When the reaction Mo(C6H6)2 → C12H11Mo* + H* (by C-H scission) at a full inhibitor layer of bis(dimethylamino)dimethylsilane (bound by SiMe2(NMe2)2 → SiC4H12N* + C2H6N*; 1.3 per nm²) on bare W(110) (1.48 nm² cell) is calculated with r2SCAN+rVV10 (remark: the inhibitors move aside, over an unknown barrier), the Bader charge of the reacting C atom at the transition state is -0.27 e and the Bader charge of the reacting H atom at the transition state is -0.10 e.
When the reaction SiHCl(g) + H* → SiH2Cl* (insertion in a surface bond) at a surface C atom on 4H-SiC (000-1) surface with all dangling bonds capped by H (surface supercell of 0.98 nm²) is calculated with r2SCAN+rVV10, the Bader charge of the reacting C atom at the transition state is -2.38 e, the Bader charge of the reacting H atom at the transition state is -0.34 e and the Bader charge of the reacting Si atom at the transition state is 1.95 e.
When the reaction C5H4N* + H2O → pyridine + OH* at a full inhibitor layer of pyridine (bound by pyridine → C5H4N* + ½ H2; 4.5 per nm²) on clean TiN(100) surface (supercell area of 1.78 nm²) is calculated with r2SCAN+rVV10, the Bader charge of the reacting C atom at the transition state is 0.17 e, the Bader charge of the reacting N atom at the transition state is -1.32 e, the Bader charge of the reacting O atom at the transition state is -1.21 e and the Bader charge of the reacting H atom at the transition state is 0.50 e.
We ran r2SCAN+rVV10 on the reaction Ru(C6H6)(chd) → C12H13Ru* + H* (by C-H scission; Ru(C6H6)(chd) = (benzene)(1,3-cyclohexadiene)ruthenium) on amorphous MoO₃ with an OH density of 4.1 nm⁻², as a model of native Mo oxide (supercell area of 1.46 nm²) (remark: its electronic state is in doubt; one patch of a glass that a learned potential made) and found that its Bader charge of the reacting C atom at the transition state is 0.33 e and its Bader charge of the reacting H atom at the transition state is 0.40 e.
When the reaction Ru(acac)2(CO)2 → Ru(acac)2(CO)* + CO* (Ru(acac)2(CO)2 = bis(acetylacetonato)dicarbonylruthenium) at a full inhibitor layer of (dimethylamino)trimethylsilane (bound by SiMe3(NMe2) → SiC5H14N* + ½ H2; 1.9 per nm²) on clean (0001) facet of Ru (supercell area of 1.57 nm²) is calculated with r2SCAN+rVV10 (remark: the inhibitors move aside, over an unknown barrier), the Bader charge of the reacting C atom at the transition state is 0.28 e.
We ran r2SCAN+rVV10 on the reaction O-GaMe2* + O → O-GaMe(CH2)* + OH (hydrogen abstraction by a radical; following O-H* + GaMe3 → O-GaMe2* + CH4; the grafted Ga is bonded to one O and one OH of the surface) on hydroxyl-terminated β-Ga₂O₃(010), 5.8 terminal OH and 5.8 bridging OH per nm² (surface supercell of 1.37 nm²) and found that its Bader charge of the reacting C atom at the transition state is -0.50 e, its Bader charge of the reacting H atom at the transition state is 0.26 e and its Bader charge of the reacting O atom at the transition state is -0.40 e.
When the reaction Mo(CO)6 → Mo(CO)5* + CO* at a full inhibitor layer of methanesulfonic acid (bound by MeSO3H → CH3SO3* + ½ H2; 5.9 per nm²), less one molecule per cell, on clean (110) facet of Mo (supercell area of 1.54 nm²) is calculated with r2SCAN+rVV10 (remark: an unconfirmed saddle; the reference layer relaxed to a lower form), the Bader charge of the reacting C atom at the transition state is 1.17 e.
We ran r2SCAN+rVV10 on the reaction hexyne → C6H9* + H* (by C-H scission; hexyne = 3-hexyne) on bare Cu(111) (0.88 nm² cell) and found that its Bader charge of the reacting C atom at the transition state is -0.04 e and its Bader charge of the reacting H atom at the transition state is -0.14 e.
We ran r2SCAN+rVV10 on the reaction [CO2]H* + RuO4 → [CO2]ORuO2(OH)* at a full inhibitor layer of HCOOH (bound by HCOOH + OH* → CHO2* + H2O; 1.4 per nm²), less one molecule per cell, on SiOCH model surface of methylated a-SiO₂ (2.8 Si-CH₃/nm², 1.4 OH/nm²) (supercell area of 1.45 nm²) (remark: one patch of a glass that a learned potential made; the slab may have a lower form) and found that its Bader charge of the reacting C atom at the transition state is 1.72 e and its Bader charge of the reacting H atom at the transition state is 0.35 e.
When the etch step CH3Cl(g) → CH3 (on 1 Pt) + Cl (on 3 Pt) (CH3Cl breaking its C-Cl bond) on (111)-oriented platinum with a clean surface (cell area 1.07 nm²) is calculated with r2SCAN+rVV10 (remark: its electronic state is in doubt), the Bader charge of the reacting C atom at the transition state is -0.08 e and the Bader charge of the reacting Cl atom at the transition state is -0.29 e.
When the reaction Et* + H* → C2H6 (ligand's removal by adsorbed hydrogen; following C2H6 → Et* + H*) on unpassivated Ir(111) surface (surface supercell of 1.02 nm²) is calculated with r2SCAN+rVV10, the Bader charge of the reacting C atom at the transition state is -0.12 e and the Bader charge of the reacting H atom at the transition state is 0.05 e.
We ran r2SCAN+rVV10 on the reaction Ru(dmpd)2 → C14H21Ru* + H* (by C-H scission, on the surface's metal atoms; Ru(dmpd)2 = bis(2,4-dimethylpentadienyl)ruthenium) on bare cubic TaN(100), distorted (supercell area of 1.54 nm²) (remark: its electronic state is in doubt; other bonds change too; the ideal slab's distortion is peculiar to this cell) and found that its Bader charge of the reacting C atom at the transition state is -0.37 e and its Bader charge of the reacting H atom at the transition state is -0.28 e.